Calculated properties

Crystal, Space group, Case, Functional, Remark, Result
the reaction Ru(dmbd)(CO)3* → Ru(CH3C(CH)C(CH2)CH3)(CO)3* + H* on Ru(10-15) precovered with 5.9 CO per nm², -, "1.69 nm² cell, dmbd: 2,3-dimethylbutadiene", r2SCAN+rVV10//rev-vdW-DF2, the same calculation in rev-vdW-DF2 missed its lab check on clean surfaces' barriers; the clean surface was searched harder than the layer, "energy of the transition state less that on the clean surface, both relative to the gas 0.57 eV"
cassiterite (tin(IV) oxide), -, "P_O, orientationally averaged, 1×10²⁰ cm⁻³ defects in the +3 charge state, P displaced on relaxation into an interstitial–vacancy-like pair, without phonon–carrier scattering", PBEsol (partly with r2SCAN force constants) + T-matrix and Boltzmann transport, the same calculation in r2SCAN missed its lab check on dopants that give free carriers; the defect's scattering is probably a little low, lattice thermal conductivity at 200 K 21.8 W/(m K); lattice thermal conductivity at 400 K 14.0 W/(m K); lattice thermal conductivity at 600 K 10.4 W/(m K)
amorphous Ga-Zn oxide (Ga:Zn = 1:5), -, "H atom (neighbours Zn at 1.63 Å (which has 3 O), Zn at 1.71 Å (3 O); nearest O at 2.49 and 2.79 Å) at an O vacancy holding one H (charge 0; as H on metal; the missing O was bonded to 5 Zn; nearest metals Zn at 2.0 Å, Zn at 2.2 Å, Zn at 2.2 Å, Zn at 2.4 Å and Zn at 2.5 Å)", LAK on r2SCAN geometries, a learned potential made the glass; it may ionize in a larger cell; this form is never the stable one in HSE06, net s spin on the atom (in its PAW sphere) 0.012 electrons
gas-phase conversion of Sn(CH3O)Cl3 to Sn(CH3O)2Cl2 via protonolysis by CH3OH with release of HCl, -, -, r2SCAN-D4//ωB97X-D3(BJ), -, reaction enthalpy at 298 K 51.9 kJ/mol
"thermal ALD of CuAl2 on Al-terminated θ-CuAl2(001) from Cu(hfac)(cod), then AlI3, then H2", -, "doses: 10 Pa for 2 s then 100 Pa for 10 s then 100 Pa for 10 s, with 5 s purges, cod: 1,5-cyclooctadiene, hfac: hexafluoroacetylacetonate", a mean-field microkinetic model on RPBE//rev-vdW-DF2 (worse than guessing on published processes), "this model missed its lab check; the precursor already loosens a ligand as it lands; the model has no sink for the precursor's carbon, so any that stays limits growth; saturation is unsure, as dense layers rebuild the surface; no growth of CuAl2, with solid C favoured; that may be false, as this functional puts deposition too far uphill", net Al growth per cycle (100 °C) 0.00 atoms/nm²; net Cu growth per cycle (100 °C) 0.00 atoms/nm²; net Al growth per cycle (300 °C) -0.056 atoms/nm²; net Cu growth per cycle (300 °C) -0.028 atoms/nm²
second transition state in the aqueous cleavage of the Zr-N bond of ZrF3-NH2 (a cluster model of the oxidised surface of a nitride of Zr) by H2O2 (keeping its O-O bond), -, "3 further explicit waters, etchant at 1 mol/L, a path on which the metal first binds the new group; at this point: 3 H transfers", ωB97M-V/SMD//B3LYP-D4, -, Zr-N Wiberg bond order (bond to the leaving group) 0.32; intrinsic atomic orbital charge on the central Zr 1.83 e; intrinsic atomic orbital charge on the leaving N -0.81 e
PtS2 monolayer supported on a polar α-In2Se3-like Ga2Te3 monolayer, -, "2×2 top layer, 30° interlayer rotation, √3×√3 polar bottom layer strained to fit, its intrinsic dipole pointing away from PtS2 above its sixfold side", r2SCAN+rVV10, not checked against measurements, interlayer binding energy 14.60 meV/Å²; interlayer spacing between the facing atomic planes 3.470 Å; electrostatic potential step (vacuum above minus below) -1.046 V; electron transfer from the polar layer to PtS2 5.04 ×10¹² cm⁻²
clean GaP(110), -, "neutral O atom on P's site, 1.25 nm² cell", HSE06-D3(BJ)//r2SCAN+rVV10, r2SCAN+rVV10 missed its lab check, segregation energy from the sixth atomic layer to the top atomic layer (negative if favourable) -1.35 eV; segregation energy from the sixth atomic layer to the second atomic layer (negative if favourable) -0.39 eV
amorphous InGaZnO4 (cooled at 3 K/ps), -, "O vacancy holding one H (charge 0; as H on metal; the missing O was bonded to 1 In, 1 Ga and 2 Zn; nearest metals Ga at 2.0 Å, In at 2.1 Å, Zn at 2.1 Å, Ga at 2.9 Å and Zn at 3.3 Å)", r2SCAN, not checked against measurements; a learned potential made the glass; this form is never the stable one in HSE06, "standard deviation of the whole ESR pattern from In, Ga and H hyperfine splittings 86.3 mT; standard deviation of the whole ESR pattern from In, Ga and H hyperfine splittings (without the nucleus that adds most) 50.2 mT; participation ratio of the spin (as a share of a cell of about 170 atoms) 0.047"
elementary step CH3CH2O* + * → CH3CHO* + H* on Ni(111), -, -, r2SCAN+rVV10//rev-vdW-DF2, the same calculation in rev-vdW-DF2 missed its lab check, activation barrier from the adsorbed reactant 0.98 eV
amorphous La2O3, -, "reaction La-O + H2O → La-OH + H-O of one molecule with one La-O bond, at one 2.45 Å bond picked for a low transition state, with the attacked La bonded to 6 O, and the leaving O to 4 La at angles of 91°, 102° and 152° to the bond", r2SCAN+rVV10, this method missed its lab check on reaction energies; a learned potential made the glass; other bonds change too; the search is unsure in glasses with a metal; the attacked bond doesn't fully break, "reaction energy (from the free gas and the empty glass, negative if favourable) -1.63 eV"
cell of 16 MgO formula units in the NaCl structure with 4 Zn substituting for Mg, -, "one quasi-random cell, stress-free, space group Fmm2, pseudocubic axes a ≤ b ≤ c", PBEsol, the same calculation in r2SCAN+rVV10 missed its lab check, soft-mode frequency along a 375 cm-1; soft-mode frequency along b 375 cm-1; soft-mode frequency along c 357 cm-1; soft-mode share of the ionic permittivity along a 0.25; soft-mode share of the ionic permittivity along b 0.25; soft-mode share of the ionic permittivity along c 0.34
tantalum disilicide, P6222, "Pd impurity, rich limits from the elemental reference phases or the onset of spontaneous vacancy formation, neglecting secondary compound phases", PBEsol on r2SCAN geometries, not checked against measurements, "equilibrium activation energy of diffusion as an interstitial, from its most stable site (Ta-rich) 4.55 eV; equilibrium activation energy of diffusion as an interstitial, from its most stable site (Si-rich) 4.38 eV"
post-reaction complex of the ligand exchange HfHCl3 + SiH4 → HfH2Cl2 + SiH3Cl in the gas phase, -, singlet state, PBE0-D3(BJ)//ωB97X-D3(BJ), not checked against measurements, enthalpy at 298 K relative to the separated reactants 91.2 kJ/mol
titanium disilicide, Fddd, "random distribution of Cr on the Ti sublattice, concentration 9% on the titanium sublattice, 2.9 per 100 sites overall", LDA on PBEsol geometries, -, density of states at the Fermi level 0.32 states/(eV atom)
gas-phase oxidative addition Rh(EtCp) + SiHCl3 → RhH(SiCl3)(EtCp), -, -, ωB97X-D3(BJ), -, Hirshfeld charge on the Rh in the first reactant 0.23 e; Si-H distance (reacting bond in the second reactant) 1.47 Å; Si-H Mayer bond order (reacting bond in the second reactant) 0.94; Hirshfeld charge on the Si in the second reactant 0.35 e
"hydroxylated α-cristobalite SiO2(101) (single silanols, 4.9 OH/nm²)", -, "band of the Si-O stretch of OH bonded to Si (mixed with the motion of the slab's own bonds; the higher in wavenumber of 2 such; 2 modes per cell) at the reacting site after the step O-SiMe3* + ZrCl4 → O-ZrCl3* + SiMe3Cl (earlier: SiMe3(NMe2) binds at O-H and loses NMe2 as HNMe2), A_cell = 1.6 nm²", PBEsol, "not checked against measurements; the product may have lower forms; rough, from few k-points", "infrared intensity (per cell, summed over both in-plane directions) 200 km/mol"
bixbyite diindium trioxide, -, "vanadium atom occupying an indium lattice site, charge 0, spin 1, on the In site with 6 O at a mean 2.19 Å, about C2 symmetry, nucleus: In with 6 O at 2.14 to 2.23 Å, 3.33 Å from the atom with the most spin, mean of 2 alike", DD-PBE0 on HSE06 geometries, "the sign means little, as η is near 1", quadrupole coupling eQVzz/h of ¹¹⁵In 95.9 MHz
amorphous indium gallium zinc oxide with an atomic ratio of In:Ga:Zn = 3:1:1, -, "O atom (bonded to 1 In and 2 Ga; 3.33 Å from the defect) at an O vacancy holding one H (charge -1; as H on metal; the missing O was bonded to 3 In and 1 Ga; nearest metals Ga at 1.6 Å, In at 1.8 Å, In at 2.3 Å, In at 2.7 Å and In at 3.4 Å)", r2SCAN, "such values missed their lab check; a learned potential made the glass; metals trap two of the electrons, and in HSE06 such forms are almost never as stable as charge +1", quadrupole coupling C_Q of ¹⁷O 5.46 MHz; field-gradient asymmetry η 0.38
pristine p(2×2)-reconstructed Ge(100) with buckled dimers, -, "C atom (in C4H10N; bonded to 3 H and C; one of 2 alike) of the adsorbed product of the step SiH2(NEt2)2 → SiH2(NEt2)* + NEt2*, at a coverage of 0.78/nm²", r2SCAN ΔSCF on r2SCAN+rVV10 geometries, not checked against measurements; the product may have lower forms, core-level C 1s binding-energy shift (relative to C bonded to 3 H and C in gaseous SiH2(NEt2)2) -0.56 eV; initial-state part of the C 1s shift (relative to C bonded to 3 H and C in gaseous SiH2(NEt2)2) 0.73 eV; final-state (screening) part of the C 1s shift (relative to C bonded to 3 H and C in gaseous SiH2(NEt2)2) -1.29 eV
SrZrO3 perovskite with 2 La on Sr sites and 1 strontium vacancy per 8 f.u., -, "most stable configuration found, stress-free, Pm symmetry, pseudocubic setting (a ≤ b ≤ c)", LDA, the same calculation in PBEsol on the r2SCAN+rVV10 structure missed its lab check, optical permittivity along a 4.71; optical permittivity along b 4.72; optical permittivity along c 4.74
amorphous In-Zn mixed oxide with a molar In-to-Zn ratio of 1:5, -, "O atom (bonded to 4 Zn; 2.93 Å from the defect) at an O vacancy holding two H (charge 0; as two H on metals; the missing O was bonded to 2 In and 2 Zn; nearest metals Zn at 1.9 Å, In at 2.2 Å, In at 2.5 Å, Zn at 2.7 Å and Zn at 3.6 Å)", HSE06 on r2SCAN geometries, such values missed their lab check; a learned potential made the glass, quadrupole coupling C_Q of ¹⁷O -1.76 MHz
o-hafnium(IV) oxide, Pca21, "La_Hf-La_Hf associate, lowest formation energy configuration for each q", HSE06, not checked against measurements, change in formation energy at a hydrostatic volume change of -1.5% (charge 0) 565 meV; change in formation energy at a hydrostatic volume change of +1.5% (charge 0) -561 meV; change in formation energy at -2% biaxial strain in the (001) plane (charge 0) 986 meV; change in formation energy at +2% biaxial strain in the (001) plane (charge 0) -968 meV; change in formation energy at -1% strain under uniaxial stress along [100] (charge 0) 138 meV; change in formation energy at +1% strain under uniaxial stress along [100] (charge 0) -140 meV
B4 zinc monoxide, -, "Mo_Zn, charge +3, spin 1/2, about Cs symmetry, nucleus: O with 4 Zn at 1.94 to 1.98 Å, 4.02 Å from the atom with the most spin, mean of 2 alike", HSE06, -, principal ¹⁷O hyperfine value (smallest in size) -1.71 MHz; principal ¹⁷O hyperfine value (middle in size) -1.80 MHz; principal ¹⁷O hyperfine value (largest in size) -3.30 MHz; core-polarization part of the isotropic ¹⁷O hyperfine coupling 0.25 MHz